a-InGaZnO4 (cooling rate 3 K/ps), O atom (bonded to 1 In, 2 Ga and 1 Zn; 2.64 Å from the defect) at an O vacancy with one H 3.4 Å away (charge -1; as H on metal; the missing O was bonded to 2 Ga and 2 Zn; the metals nearest to the vacant site are Zn at 1.3 Å, Zn at 1.6 Å, Ga at 2.3 Å, In at 2.8 Å and Ga at 3.2 Å); HSE06 on r2SCAN geometries (remark: such values missed their lab check; a learned potential made the glass; it may ionize in a larger cell; metals trap two of the electrons, and in HSE06 such forms are almost never as stable as charge +1); electric quadrupole coupling constant C_Q of the O-17 nucleus: 3.74 MHz
amorphous indium gallium zinc oxide with an atomic ratio of In:Ga:Zn = 2:1:3, O atom (bonded to 2 Ga and 1 Zn; 3.09 Å from the defect) at an O vacancy (charge 0; the missing O was bonded to 2 In and 2 Zn; nearest metals In at 1.3 Å, Zn at 2.1 Å, In at 2.4 Å, Zn at 3.1 Å and Zn at 3.1 Å); LAK on r2SCAN geometries (remark: such values missed their lab check; a learned potential made the glass); electric quadrupole coupling constant C_Q of the O-17 nucleus: 4.60 MHz